Computed values

1. BaSr2Te3 (C2/c): HSE06 formation enthalpy -1.98 eV per atom
2. V3SiGe5 (C2, monoclinic): OFR2 (remark: doubtful: it includes the strain energy of another functional's geometry) formation enthalpy -0.18 eV per atom
3. BaRh2Zn2 (I4/mmm): PET-OMat-S (machine-learned potential) formation enthalpy -0.26 eV per atom
4. MoWNi8 (P2/m): PET-OMat-S (machine-learned potential) formation enthalpy 0.13 eV per atom
5. Sr2SnP2 (Cmc2_1, orthorhombic): LDA (remark: doubtful: it includes the strain energy of another functional's geometry) formation enthalpy -0.91 eV per atom
6. La3Ni4Si2 (C2/m, monoclinic): PBEsol formation enthalpy -0.60 eV per atom
7. VTaNbC3 (I4mm): vdW-DF2 (remark: doubtful: it includes the strain energy of another functional's geometry) formation enthalpy -0.48 eV per atom
8. Ta3V3Co10 (Imm2, orthorhombic): HSE06 (remark: doubtful: it includes the strain energy of another functional's geometry) formation enthalpy 0.24 eV per atom
9. BeCd3Te3Se (R3m, rhombohedral): r²SCAN formation enthalpy -0.56 eV per atom
10. SrCaRuCuZn6 (Cm): MS-B86bl (remark: doubtful: it includes the strain energy of another functional's geometry) formation enthalpy -0.11 eV per atom
11. NiSeS (R-3m, rhombohedral): rVV10 formation enthalpy -0.31 eV per atom
12. Sr2Ca2MgZn3 (Fmmm, orthorhombic): WC (remark: doubtful: it includes the strain energy of another functional's geometry) formation enthalpy -0.07 eV per atom
13. Li2Pb2S3 (C2/m, monoclinic): WC formation enthalpy -0.86 eV per atom
14. LiCuIn4AsPS4 (Pmn2_1, orthorhombic): r²SCAN formation enthalpy -0.70 eV per atom
15. CdPb3SSeTe2 (Fmmm, orthorhombic): LDA (remark: doubtful: it includes the strain energy of another functional's geometry) formation enthalpy -0.40 eV per atom
16. La2Zn2CdGa2 (C2/m, monoclinic): LDA formation enthalpy -0.48 eV per atom
17. MoInO4 (I4_1md, tetragonal): PBEsol formation enthalpy -1.80 eV per atom
18. Sn4PbGe3Se2Te6 (Pm, monoclinic): PBEsol formation enthalpy -0.25 eV per atom
19. Ti2VC (P63/mmc): r2SCAN+rVV10 formation enthalpy -0.40 eV per atom
20. Zr3Ti3N (P1, triclinic): r²SCAN formation enthalpy -0.57 eV per atom
21. InGa5BAs7 (R3m, rhombohedral): GAM formation enthalpy -0.08 eV per atom
22. W2Pt6CuAg3 (I4mm, tetragonal): PBEsol formation enthalpy -0.14 eV per atom
23. ZnCd3As4O14 (P1): r²SCAN formation enthalpy -1.45 eV per atom
24. Pt3Pd2Zn4 (P-3m1, trigonal): r²SCAN formation enthalpy -0.54 eV per atom